According to DFT-HSE06, Be substituting for Te in gamma-TeO2 (space group P212121) (1 in 8) has a substitution energy of -2.03 eV.

According to DFT-HSE06, a Pd(Pt) center (site 2 of 2) in triclinic PtSi₃As₂ (space group P1, no. 1) (1 in 6) (remark: doubtful: it includes the strain energy of another functional's geometry) has a substitution energy of 0.98 eV.

According to r²SCAN+D3(BJ)-ATM, a Te(Mg) center in wurtzite-stannite MgCu₂SiS₄ (1 in 4) has a substitution energy of 5.01 eV.

At the optB86b-vdW level, a Te(Se) center in β-indium(II) selenide (space group P6₃/mmc, no. 194) (1 in 16) (remark: doubtful: it includes the strain energy of another functional's geometry) shows a substitution energy of 0.49 eV.

At the r²SCAN+rVV10 level, a Re(Al) center in 211 MAX phase chromium aluminium carbide (1 in 8) (remark: doubtful: the cells may be in different spin or electronic states, so their differences needn't come from the stated change) shows a substitution energy of 0.08 eV.

According to DFT-r2SCAN, a Hf(Ta) center (13-fold site) in tetragonal Ta₃Mn (space group P4/mmm, no. 123) (1 in 24) has a substitution energy of 0.31 eV.

At the r²SCAN+rVV10 level, an As(Se) center in orthorhombic Sr₂Fe₃O₃Se₂ (space group Pbam, no. 55) (1 in 8) (remark: doubtful: it includes the strain energy of another functional's geometry) shows a substitution energy of 1.16 eV.

According to DFT-PBEsol, a Cs(Rb) center (site 2 of 2) in monoclinic Rb₂ThSnS₄ (space group P2/m, no. 10) (1 in 8) has a substitution energy of 0.00 eV.

At the r²SCAN+rVV10 level, a Si(Ga) center in cubic RuCoGaGe (space group F-43m, no. 216) (1 in 8) shows a substitution energy of -0.06 eV.

According to DFT-r2SCAN, Pd substituting for Nb in L12 NbRu3 (space group Pm-3m) (1 in 8) (remark: doubtful) has a substitution energy of 2.01 eV.

At the DFT-PBEsol level, a Sb(Se) center (3-fold site) in monoclinic V₂Se₃ (space group P2₁/m, no. 11) (1 in 18) shows a substitution energy of 1.74 eV.

At the DFT (LDA) level, a Si(P) center in tetragonal ordered GaP₀.₂₅As₀.₇₅ (space group P-4m2, no. 115) (1 in 4) (remark: doubtful: it includes the strain energy of another functional's geometry) shows a substitution energy of 1.47 eV.

At the DFT-PBEsol level, Br substituting for O (5-fold site) in Ba4Ir2O9 (space group P-3m1) (1 in 18) shows a substitution energy of 1.16 eV.

At the MACE-MPA-0 (machine-learned potential) level, a Be(In) center in rh-indium sesquioxide (1 in 12) shows a substitution energy of 0.47 eV.

At the DFT-HSE06 level, Li substituting for Cu in LaCuZnGa2 (space group I-4m2) (1 in 5) shows a substitution energy of 0.03 eV.

According to SevenNet-0 (machine-learned potential), a Se(Te) center in orthorhombic K₂HgTe₂ (space group Ibam, no. 72) (1 in 12) has a substitution energy of -0.18 eV.